First-principles data

According to r2SCAN, rhombohedral K3InCl6 (R-3, #148) has an a-axis length of 7.749 Å and a cell parameter along the c axis of 17.82 Å.
According to HSE06, trigonal Zn3S2Te (P3m1, #156) has an a-axis length of 4.009 Å, a cell parameter along the c axis of 9.838 Å, a density ρ of 4.705 g/cm^3, a mean nearest-neighbour distance of 2.392 Å and a minimum distance between any two atoms of 2.331 Å.
According to r2SCAN, Mn substituting for Rh in L12 VRh3 (1 in every 24 substituted) has an a-axis length of 3.774 Å, a mean dopant-site bond length (CN = 12) of 2.672 Å and a lattice volume change on a per-atom basis of 0.040 %.
According to r2SCAN, triclinic SrCa2CuF8 (P-1, #2) has an a-axis length of 3.955 Å, a b-axis lattice constant of 5.481 Å and a cell parameter along the c axis of 7.741 Å.
At the r2SCAN level, Zr substituting for Ta (next to 4 Mo and 10 Ta) in rhombohedral Ta5Mo2 (R-3m, #166) (dopant: Zr, 5%) shows an a-axis length of 4.637 Å, a cell parameter along the c axis of 19.62 Å, a mean dopant-site bond length (CN = 14) of 3.039 Å and a lattice volume change on a per-atom basis of 0.885 %.
At the r2SCAN level, La2Rh3Ge (R-3m) shows an a-axis length of 5.728 Å and a cell parameter along the c axis of 12.02 Å.
According to r2SCAN, Cd substituting for In (next to 2 As and 2 N) in orthorhombic In2Al2NAs3 (Amm2, #38) (dopant: Cd, 25%) has an a-axis length of 4.004 Å, a b-axis lattice constant of 7.566 Å, a cell parameter along the c axis of 11.47 Å, a mean dopant-site bond length (CN = 4) of 2.584 Å and a lattice volume change on a per-atom basis of -0.209 %.
At the r2SCAN level, Be2HgZn3Te6 (Cm) shows an a-axis length of 15.94 Å, a b-axis lattice constant of 4.238 Å and a cell parameter along the c axis of 10.15 Å.